First-principles data

formula & space group & method & magnetization M [Bohr magnetons per atom] \\
\hline
AgCuFe2O4 & P-6m2 & SCAN+rVV10 & 1.2 \\